formula  symmetry  case  theory  ZT_max (n-type, T = 900 K, κph scaled from 300 K)
tetragonal ordered MgTe0.8S0.2  I-4  temperature: 300  derived from AMSET without the carriers' screening of phonons (r2SCAN's bands fitted to HSE06's, with spin-orbit coupling), and from the phonons' Boltzmann equation (r2SCAN+rVV10)  0.274
tetragonal zirconium germanate  I4_1/a  -  derived from AMSET without the carriers' screening of phonons (r2SCAN's bands fitted to HSE06's, with spin-orbit coupling), and from the phonons' Boltzmann equation (r2SCAN)  0.124
monoclinic Sr4Cu2O7  C2/m  temperature: 300  derived from AMSET without the carriers' screening of phonons (r2SCAN's bands fitted to HSE06's, with spin-orbit coupling), and from the phonons' Boltzmann equation (r2SCAN+U)  0.15
CdGeN2  Pna21  -  derived from AMSET without the carriers' screening of phonons (r2SCAN's bands fitted to HSE06's, with spin-orbit coupling), and from the phonons' Boltzmann equation (r2SCAN)  0.0492
triclinic Cu2Cd3(AsO4)4  P1  -  derived from AMSET without the carriers' screening of phonons (r2SCAN's bands fitted to HSE06's, with spin-orbit coupling), and from the phonons' Boltzmann equation (r2SCAN+U)  0.0368
tetragonal ordered MgSe0.2S0.8  I4/mmm  -  derived from AMSET without the carriers' screening of phonons (r2SCAN's bands fitted to HSE06's, with spin-orbit coupling), and from the phonons' Boltzmann equation (r2SCAN)  0.237
orthorhombic BaAg2SnS4  I222  -  derived from AMSET without the carriers' screening of phonons (r2SCAN's bands fitted to HSE06's, with spin-orbit coupling), and from the phonons' Boltzmann equation (r2SCAN+rVV10)  0.63
ilmenite-type CuVO3  R-3  -  derived from AMSET without the carriers' screening of phonons (r2SCAN's bands fitted to HSE06's, with spin-orbit coupling), and from the phonons' Boltzmann equation (r2SCAN+U)  0.493
monoclinic PbCu2O2  C2/c  -  derived from AMSET without the carriers' screening of phonons (r2SCAN's bands fitted to HSE06's, with spin-orbit coupling), and from the phonons' Boltzmann equation (r2SCAN)  0.3935
rhombohedral CdGaPS  R3m  -  derived from AMSET without the carriers' screening of phonons (r2SCAN's bands fitted to HSE06's, with spin-orbit coupling), and from the phonons' Boltzmann equation (r2SCAN+rVV10)  0.129
trigonal Mg5CdO6  P-3m1  temperature: 900, bands: hse06, carriers: electrons, doping: 19  derived from AMSET without the carriers' screening of phonons (r2SCAN's bands fitted to HSE06's, with spin-orbit coupling), and from the phonons' Boltzmann equation (r2SCAN)  0.024
ScGaS3  Cmc21  -  derived from AMSET without the carriers' screening of phonons (r2SCAN's bands fitted to HSE06's, with spin-orbit coupling), and from the phonons' Boltzmann equation (r2SCAN+rVV10)  0.274
BiGa2Se4  P4/nnc  -  derived from AMSET without the carriers' screening of phonons (r2SCAN's bands fitted to HSE06's, with spin-orbit coupling), and from the phonons' Boltzmann equation (r2SCAN+rVV10)  0.097
BiInS3  P21/m  -  derived from AMSET without the carriers' screening of phonons (r2SCAN's bands fitted to HSE06's, with spin-orbit coupling), and from the phonons' Boltzmann equation (r2SCAN+rVV10)  0.341
scheelite SrWO4  I41/a  -  derived from AMSET without the carriers' screening of phonons (r2SCAN's bands fitted to HSE06's, with spin-orbit coupling), and from the phonons' Boltzmann equation (r2SCAN)  0.106
zircon lutetium orthovanadate  -  -  derived from AMSET without the carriers' screening of phonons (r2SCAN's bands fitted to HSE06's, with spin-orbit coupling), and from the phonons' Boltzmann equation (r2SCAN)  0.0876
cubic mercury indium sulfide  Fd-3m  -  derived from AMSET without the carriers' screening of phonons (r2SCAN's bands fitted to HSE06's, with spin-orbit coupling), and from the phonons' Boltzmann equation (r2SCAN+rVV10)  0.382
monoclinic Mg2InSbN4  Pc  temperature: 900, bands: hse06, carriers: electrons, doping: 19  derived from AMSET without the carriers' screening of phonons (r2SCAN's bands fitted to HSE06's, with spin-orbit coupling), and from the phonons' Boltzmann equation (r2SCAN)  0.0359
rutile-type silica  -  -  derived from AMSET without the carriers' screening of phonons (r2SCAN's bands fitted to HSE06's, with spin-orbit coupling), and from the phonons' Boltzmann equation (r2SCAN)  0.0069
SrV2O6  Pnma  -  derived from AMSET without the carriers' screening of phonons (r2SCAN's bands fitted to HSE06's, with spin-orbit coupling), and from the phonons' Boltzmann equation (r2SCAN)  0.106
monoclinic LaCoN3  C2/m  -  derived from AMSET without the carriers' screening of phonons (r2SCAN's bands fitted to HSE06's, with spin-orbit coupling), and from the phonons' Boltzmann equation (r2SCAN)  0.922
monoclinic ZnTeO4  P2/c  -  derived from AMSET without the carriers' screening of phonons (r2SCAN's bands fitted to HSE06's, with spin-orbit coupling), and from the phonons' Boltzmann equation (r2SCAN)  0.102
B1 indium nitride  -  -  derived from AMSET without the carriers' screening of phonons (r2SCAN's bands fitted to HSE06's, with spin-orbit coupling), and from the phonons' Boltzmann equation (r2SCAN)  0.086
rhombohedral La6MoO12  R-3  -  derived from AMSET without the carriers' screening of phonons (r2SCAN's bands fitted to HSE06's, with spin-orbit coupling), and from the phonons' Boltzmann equation (r2SCAN)  0.0179